Simulation summary

1. SmCuO2 (R-3m): r2SCAN (remark: doubtful: it includes the strain energy of another functional's geometry) formation energy -2.35 eV per atom
2. monoclinic TiSn$_{3}$SSe$_{7}$ (Pm): rev-vdW-DF2 formation energy -0.53 eV per atom
3. K2BaTa2O7 (I4/mmm): r2SCAN+rVV10 (remark: doubtful: it includes the strain energy of another functional's geometry) formation energy -3.07 eV per atom
4. hexagonal BaAu$_{2}$Si (P6$_{3}$/mmc): LDA (remark: doubtful: it includes the strain energy of another functional's geometry) formation energy -0.48 eV per atom
5. tetragonal Pb$_{2}$HgSTe$_{2}$ (I4/mmm): r2SCAN formation energy -0.35 eV per atom
6. tetragonal AlGa$_{2}$ (I4/mmm): PET-OMat-S (machine-learned potential) formation energy 0.04 eV per atom
7. triclinic BaSrH$_{2}$Br$_{4}$ (P1), P1 order with 58% unlike pairs: r2SCAN formation energy -1.93 eV per atom
8. rhombohedral SnPAs$_{2}$ (R3m): RPA@r2SCAN (remark: doubtful: it includes the strain energy of another functional's geometry) formation energy 0.20 eV per atom
9. tetragonal Ti$_{5}$SnSi$_{2}$ (I4/mcm): PBEsol formation energy -0.68 eV per atom
10. tetragonal HfZrCN (P4mm): r2SCAN formation energy -1.61 eV per atom
11. orthorhombic Ag$_{5}$Al (Cmmm): MS-B86bl (remark: doubtful: it includes the strain energy of another functional's geometry) formation energy -0.08 eV per atom
12. cubic Bi$_{2}$Mo$_{2}$O$_{7}$ (Fd-3m): PBEsol formation energy -1.58 eV per atom